First-principles data

formula & symmetry & case & theory & remark & result \\
\hline
PdNi5 & P-6m2 & - & AM05+SOC & - & density of states N(E) averaged over approximately E_F ± 0.2 eV 2.030 states/eV per atom; largest single-site spin moment (m_max) 0.698 Bohr magnetons; magnitude of the largest atomic orbital magnetic moment 0.060 Bohr magnetons \\
Au2SiSb & R3m & on the lattice of Au2GaSb & WC & - & density of states N(E) averaged over approximately E_F ± 0.2 eV 0.465 states/eV per atom; average v_F 8.623 10⁵ m/s \\
V2MoSi2 & P4/mbm & - & rev-vdW-DF2 & doubtful: the average over energy may be far from the value at the Fermi level itself, and can even change the other way & density of states N(E) averaged over approximately E_F ± 0.2 eV 0.838 states/eV per atom \\
CaMg2Cd2 & I4/mmm & on the lattice of CaMg2Zn2 & TM & - & density of states N(E) averaged over approximately E_F ± 0.2 eV 0.504 states/eV per atom \\
SrCaPt2Ge6 & Amm2 & using the BaSrPt2Ge6 cell parameters & HSE06 & - & density of states N(E) averaged over approximately E_F ± 0.2 eV 0.284 states/eV per atom \\
Cu5In & P-6m2 & - & optPBE-vdW & - & density of states N(E) averaged over approximately E_F ± 0.2 eV 0.287 states/eV per atom \\
Rb2PdF5 & P4/mmm & +2.4% biaxial strain in the (100) plane & PBEsol & - & density of states N(E) averaged over approximately E_F ± 0.2 eV 0.072 states/eV per atom; E_strain 5.096 meV per atom; mean in-plane normal stress in the tension-positive convention 1.668 GPa \\
YCuTl5 & P4/mmm & - & PBEsol & - & density of states N(E) averaged over approximately E_F ± 0.2 eV 0.517 states/eV per atom \\
SiRu2O6 & P-31m & - & HSE06 & - & density of states N(E) averaged over approximately E_F ± 0.2 eV 0.132 states/eV per atom; spin polarization ratio near the Fermi energy -88.49 %; largest single-site spin moment (m_max) 1.306 Bohr magnetons \\
LaCa & R-3m & - & r2SCAN & - & density of states N(E) averaged over approximately E_F ± 0.2 eV 1.752 states/eV per atom; average v_F 2.782 10⁵ m/s; directionally averaged bare plasma frequency 3.738 eV; intraband plasma frequency ω_p (E ∥ ab) 3.899 eV; c-axis Drude plasma frequency 3.395 eV; bulk resistivity × MFP, directional mean 11.87 10⁻¹⁶ Ω m² \\
NbNi5 & F-43m & - & LDA & - & density of states N(E) averaged over approximately E_F ± 0.2 eV 0.744 states/eV per atom \\
LaNi & Cmcm & - & PBEsol & - & density of states N(E) averaged over approximately E_F ± 0.2 eV 0.828 states/eV per atom; average v_F 3.965 10⁵ m/s \\
TiPtTe4 & P-3m1 & - & vdW-DF2 & - & density of states N(E) averaged over approximately E_F ± 0.2 eV 0.557 states/eV per atom \\
LaTi2Si2N & I4/mmm & using the LaRu2Si2N cell parameters & PBEsol & doubtful: the average over energy may be far from the value at the Fermi level itself, and can even change the other way & density of states N(E) averaged over approximately E_F ± 0.2 eV 1.059 states/eV per atom \\
CaNiSn & P4/nmm & - & LDA & - & density of states N(E) averaged over approximately E_F ± 0.2 eV 0.705 states/eV per atom \\
TaCu5 & P4/mmm & - & r2SCAN & - & density of states N(E) averaged over approximately E_F ± 0.2 eV 0.480 states/eV per atom; directionally averaged bare plasma frequency 6.471 eV; intraband plasma frequency ω_p (E ∥ ab) 7.030 eV; c-axis Drude plasma frequency 5.176 eV; bulk resistivity × MFP, directional mean 7.974 10⁻¹⁶ Ω m²; ab-plane ρ × λ 6.793 10⁻¹⁶ Ω m² \\
SiSn & P-4m2 & - & optPBE-vdW & - & density of states N(E) averaged over approximately E_F ± 0.2 eV 0.071 states/eV per atom \\
B2 RuAl & Pm-3m & - & r²SCAN+SOC & - & density of states N(E) averaged over approximately E_F ± 0.2 eV 0.750 states/eV per atom; average v_F 5.736 10⁵ m/s; directionally averaged bare plasma frequency 7.900 eV; bulk resistivity × MFP, directional mean 5.663 10⁻¹⁶ Ω m² \\
Sc2HfCu & P4/mmm & - & MS2 & - & density of states N(E) averaged over approximately E_F ± 0.2 eV 1.033 states/eV per atom; average v_F 2.757 10⁵ m/s \\
NbAs2 & P6422 & - & PBEsol & - & density of states N(E) averaged over approximately E_F ± 0.2 eV 0.538 states/eV per atom \\
WPdPt & Cmcm & - & HSEsol & - & density of states N(E) averaged over approximately E_F ± 0.2 eV 0.469 states/eV per atom \\
PdAg & P-6m2 & - & optB88-vdW & - & density of states N(E) averaged over approximately E_F ± 0.2 eV 0.489 states/eV per atom; average v_F 6.536 10⁵ m/s; directionally averaged bare plasma frequency 6.225 eV; intraband plasma frequency ω_p (E ∥ ab) 6.401 eV; c-axis Drude plasma frequency 5.858 eV; bulk resistivity × MFP, directional mean 9.153 10⁻¹⁶ Ω m² \\
C40 NbSi2 & P6422 & - & HSE06 & - & density of states N(E) averaged over approximately E_F ± 0.2 eV 0.289 states/eV per atom \\
CaCu2SiAs & I4mm & on the lattice of CaPd2SiAs & r2SCAN & - & density of states N(E) averaged over approximately E_F ± 0.2 eV 0.221 states/eV per atom; directionally averaged bare plasma frequency 4.500 eV; intraband plasma frequency ω_p (E ∥ ab) 4.692 eV; c-axis Drude plasma frequency 4.090 eV; bulk resistivity × MFP, directional mean 19.80 10⁻¹⁶ Ω m²; ab-plane ρ × λ 18.97 10⁻¹⁶ Ω m² \\
Mg3In & P63/mmc & using the Ti3In cell parameters & PBEsol & - & density of states N(E) averaged over approximately E_F ± 0.2 eV 0.399 states/eV per atom \\
PdCuGa2 & P4/mmm & - & r²SCAN+D3(BJ)-ATM & - & density of states N(E) averaged over approximately E_F ± 0.2 eV 0.206 states/eV per atom; average v_F 11.45 10⁵ m/s \\
γ-TiCu & P4/nmm & (110) biaxial strain, ε = +1.5% & LDA & - & density of states N(E) averaged over approximately E_F ± 0.2 eV 0.629 states/eV per atom; average v_F 3.815 10⁵ m/s \\
HfWB2 & Amm2 & - & PBEsol & - & density of states N(E) averaged over approximately E_F ± 0.2 eV 0.171 states/eV per atom; average v_F 5.126 10⁵ m/s; VRH shear modulus G 207.6 GPa; E_Hill 497.9 GPa; directionally averaged bare plasma frequency 3.415 eV; bulk resistivity × MFP, directional mean 24.67 10⁻¹⁶ Ω m² \\
RhPt2 & Immm & - & PBEsol & - & density of states N(E) averaged over approximately E_F ± 0.2 eV 1.865 states/eV per atom; average v_F 3.660 10⁵ m/s \\
Mo3N & P6322 & - & r²SCAN+SOC & - & density of states N(E) averaged over approximately E_F ± 0.2 eV 0.648 states/eV per atom \\
RuIr & P4/mmm & - & rSCAN & - & density of states N(E) averaged over approximately E_F ± 0.2 eV 0.866 states/eV per atom; average v_F 7.409 10⁵ m/s \\
TaAu3Zn2 & P4/mmm & - & HSEsol & - & density of states N(E) averaged over approximately E_F ± 0.2 eV 0.313 states/eV per atom \\